DFT results

DFT (LDA) predicts that ordered CdSiSb0.5P0.5As [C2] (remark: doubtful: it includes the strain energy of another functional's geometry) has an energy of mixing ΔE_mix (reference states: CdSiPAs and CdSiSbAs, both in space group I212121) of 0.581 meV atom⁻¹.